Compound	Symmetry	Case	Theory	Remark	Result
La2TaNb3Co4	C222	-	r²SCAN	-	volumetric mass density 8.611 g/cm³; mean nearest-neighbor separation 2.641 Å; unit-cell parameter a 6.110 Å; cell length b 10.09 Å; length of lattice vector c 6.091 Å; average of the 5 shortest interatomic distances from the Co site 2.503 Å
Mg2Zn3Se4Te	R3m	-	SevenNet-l3i5 (machine-learned potential)	-	C44 14.80 GPa; polycrystalline Poisson's ratio ν (Hill average) 0.331; aggregate compressional wave velocity VP 4.014 km s⁻¹; transverse elastic wave velocity in the polycrystal 2.016 km s⁻¹; θD^el 226.6 K
ScAlO3	P21/m	(100) in-plane biaxial strain of +3%, no out-of-plane cell relaxation	r²SCAN	-	mean nearest-neighbor separation 1.876 Å; minimum distance from O to its nearest neighbors 1.775 Å; maximum first-shell bond length around oxygen 2.192 Å
Rh2O3(II)-type Ga2O3	-	+2% strain along the [001] axis, no transverse cell relaxation	HSE	-	min. optical phonon freq. at Γ (imag. as negative) 132.3 1/cm
spinel Ni2GeO4	-	-	mBEEF	doubtful: it includes the strain energy of another functional's geometry	formation energy per atom -1.56 eV per atom
Ag2In2Te3Se	C2	-	GGA-PBEsol	-	transverse elastic wave velocity in the polycrystal 1.551 km s⁻¹; θD^el 164.6 K
Ca3NAs	P63/mmc	-	r2SCAN50	-	calculated energy band gap 3.35 eV
SrRuNiO6	P312	-	SCAN+rVV10	-	calculated energy band gap 0.00 eV